Simulation summary

β-digallium triselenide [Cc, No. 9] by r²SCAN => lattice thermal conductivity along a at 300 K by the Boltzmann equation in r2SCAN 5.64 W/(m K), lattice thermal conductivity along b at 300 K by the Boltzmann equation in r2SCAN 4.43 W/(m K), lattice thermal conductivity along c at 300 K by the Boltzmann equation in r2SCAN 6.16 W/(m K), free path beyond which half of the heat is carried at 300 K by the Boltzmann equation in r2SCAN 82.2 nm, mean lattice thermal conductivity with one isotope of each element at 300 K by the Boltzmann equation in r2SCAN 5.37 W/(m K), share of the heat-carrying phonons' scattering that is by four-phonon collisions at 300 K by the Boltzmann equation in r2SCAN 9.8 %; vs experiment: Ga2Se3 (defect zinc blende, F-43m): thermal conductivity = 0.51 W/(m K) (lattice part)
hexagonal Ca3SbBO3 [P6_3/mmc, No. 194] by r²SCAN => lattice thermal conductivity along a at 300 K by the Boltzmann equation in r2SCAN 2.59 W/(m K), lattice thermal conductivity along b at 300 K by the Boltzmann equation in r2SCAN 2.59 W/(m K), lattice thermal conductivity along c at 300 K by the Boltzmann equation in r2SCAN 3.02 W/(m K), free path beyond which half of the heat is carried at 300 K by the Boltzmann equation in r2SCAN 23.7 nm, mean lattice thermal conductivity with one isotope of each element at 300 K by the Boltzmann equation in r2SCAN 2.77 W/(m K), share of the heat-carrying phonons' scattering that is by four-phonon collisions at 300 K by the Boltzmann equation in r2SCAN 12.4 %
Li2ScMgSnSb [P3m1] by r²SCAN (remark: without scattering by electrons; metallic, and in good metals electrons carry most of the heat; the lattice part leaves out scattering by electrons, so may be too high) => lattice thermal conductivity along a at 300 K by the Boltzmann equation in r2SCAN 1.96 W/(m K), lattice thermal conductivity along b at 300 K by the Boltzmann equation in r2SCAN 1.96 W/(m K), lattice thermal conductivity along c at 300 K by the Boltzmann equation in r2SCAN 1.85 W/(m K), mean lattice thermal conductivity with one isotope of each element at 300 K by the Boltzmann equation in r2SCAN 1.94 W/(m K), lattice thermal conductivity in its best direction at 300 K by the Boltzmann equation in r2SCAN 1.96 W/(m K)
monoclinic Be2Ge3O8 [C2/m, No. 12] by r²SCAN => lattice thermal conductivity along a at 300 K by the Boltzmann equation in r2SCAN 21.48 W/(m K), lattice thermal conductivity along b at 300 K by the Boltzmann equation in r2SCAN 53.90 W/(m K), lattice thermal conductivity along c at 300 K by the Boltzmann equation in r2SCAN 34.56 W/(m K), free path beyond which half of the heat is carried at 300 K by the Boltzmann equation in r2SCAN 107.0 nm, mean lattice thermal conductivity with one isotope of each element at 300 K by the Boltzmann equation in r2SCAN 38.27 W/(m K), share of the heat-carrying phonons' scattering that is by four-phonon collisions at 300 K by the Boltzmann equation in r2SCAN 2.0 %
Er2HfS5 [C2/m] by r2SCAN+rVV10 => lattice thermal conductivity along a at 300 K by the Boltzmann equation in r2SCAN 4.60 W/(m K), lattice thermal conductivity along b at 300 K by the Boltzmann equation in r2SCAN 3.06 W/(m K), lattice thermal conductivity along c at 300 K by the Boltzmann equation in r2SCAN 2.29 W/(m K), free path beyond which half of the heat is carried at 300 K by the Boltzmann equation in r2SCAN 49.0 nm, mean lattice thermal conductivity with one isotope of each element at 300 K by the Boltzmann equation in r2SCAN 3.23 W/(m K), share of the heat-carrying phonons' scattering that is by four-phonon collisions at 300 K by the Boltzmann equation in r2SCAN 5.0 %
rhombohedral IrLa6O12 [R-3, No. 148] by r²SCAN (remark: without scattering by spins) => lattice thermal conductivity along a at 300 K by the Boltzmann equation in r2SCAN 3.71 W/(m K), lattice thermal conductivity along b at 300 K by the Boltzmann equation in r2SCAN 3.71 W/(m K), lattice thermal conductivity along c at 300 K by the Boltzmann equation in r2SCAN 4.68 W/(m K), mean lattice thermal conductivity with one isotope of each element at 300 K by the Boltzmann equation in r2SCAN 4.03 W/(m K), lattice thermal conductivity in its best direction at 300 K by the Boltzmann equation in r2SCAN 4.68 W/(m K)
β-selenium(IV) oxide [Pmc2_1, No. 26] by r2SCAN+rVV10 => lattice thermal conductivity along a at 300 K by the Boltzmann equation in r2SCAN 3.33 W/(m K), lattice thermal conductivity along b at 300 K by the Boltzmann equation in r2SCAN 1.28 W/(m K), lattice thermal conductivity along c at 300 K by the Boltzmann equation in r2SCAN 1.06 W/(m K), free path beyond which half of the heat is carried at 300 K by the Boltzmann equation in r2SCAN 3.0 nm, mean lattice thermal conductivity with one isotope of each element at 300 K by the Boltzmann equation in r2SCAN 1.90 W/(m K), share of the heat-carrying phonons' scattering that is by four-phonon collisions at 300 K by the Boltzmann equation in r2SCAN 26.0 %
ZnAl2GeSb4 [P2221] by r2SCAN+rVV10 => lattice thermal conductivity along a at 300 K by the Boltzmann equation in r2SCAN 22.49 W/(m K), lattice thermal conductivity along b at 300 K by the Boltzmann equation in r2SCAN 20.76 W/(m K), lattice thermal conductivity along c at 300 K by the Boltzmann equation in r2SCAN 24.30 W/(m K), free path beyond which half of the heat is carried at 300 K by the Boltzmann equation in r2SCAN 613.4 nm, mean lattice thermal conductivity with one isotope of each element at 300 K by the Boltzmann equation in r2SCAN 23.06 W/(m K), share of the heat-carrying phonons' scattering that is by four-phonon collisions at 300 K by the Boltzmann equation in r2SCAN 14.6 %